Computed values

indium gallium zinc oxide (InGaZnO4) [P2/m, No. 10], (Sn_{In} + V_{Ga}) complex, Ga and Zn ordered in rows, charge -1, spin 1/2, on the In site with 6 O at a mean 2.19 Å, about C1 symmetry, nucleus: In with 6 O at 2.13 to 2.31 Å, 4.82 Å from the atom with the most spin | hybrid DFT (HSE06) (remark: the isotropic part lacks core polarization) | indium-115 isotropic HFC constant: -4.05 MHz | ¹¹⁵In dipolar hyperfine coupling T (A∥ = A_iso + 2T): 0.17 MHz